Computed values

Formula & Symmetry & Method & Result \\
\hline
InTiMoO$_{6}$ & P4$_{2}$nm, #102 & r2SCAN+U & largest sphere-integrated spin magnetic moment 0.55 μ_B; ΔE (lowest non-altermagnetic order minus lowest altermagnetic order) -0.6 meV per magnetic atom \\
Chevrel phase CeMo$_{6}$S$_{8}$ & - & r2SCAN & largest sphere-integrated spin magnetic moment 0.94 μ_B \\
NiPt$_{3}$Cu$_{4}$ & Immm, #71 & r2SCAN & largest sphere-integrated spin magnetic moment 0.99 μ_B \\
Mo$_{2}$Co & I4/mcm, #140 & r2SCAN & largest sphere-integrated spin magnetic moment 0.77 μ_B \\